DFT results

[hybrid DFT (HSE06)] Ba2AgTeO6 (I4/m), (112) surface, ending in O over O and O, from the bulk band edges: electron affinity = 5.5 eV
[hybrid DFT (HSE06)] CdN4H12B6O10(010) (No. 43), H termination above 2 H, N, H, H and N, from the bulk band edges: electron affinity = -1.6 eV
[r²SCAN+U] Mn2Sr2O5(110) (No. 55), MnO termination above Sr, from the bulk band edges: electron affinity = 2.5 eV
[hybrid DFT (HSE06)] perovskite HfCaO3(010), O termination above Hf, from the bulk band edges: electron affinity = 0.9 eV